DFT results

We ran RPA@r²SCAN on KNbS3 (Amm2) (remark: doubtful: it includes the strain energy of another functional's geometry) and found that its formation energy is -1.18 eV per atom.